Simulation summary

Crystal; System; Functional; Potential energy relative to the perfect crystal at 2.43 fs [eV]; Potential energy relative to the perfect crystal at 4.18 fs [eV]; Potential energy relative to the perfect crystal at 5.13 fs [eV]; Potential energy relative to the perfect crystal at 8.36 fs [eV]; Potential energy relative to the perfect crystal at 12.24 fs [eV]; Potential energy relative to the perfect crystal at 17.06 fs [eV]
Si₃N₄; N knock-on, β-Si₃N₄, site on a C_3 axis, CN = 3 (Si), 182-atom cell, T = 0 K, E_PKA = 14.3 eV, initial velocity ≈3° off [1̄010], 50° from a PKA→neighbor bond, impact parameter b = 1.3 Å to Si at 1.1 Å along the path, one MD run; r2SCAN molecular dynamics; 1.73; 3.99; 5.08; 7.02; 8.43; 9.50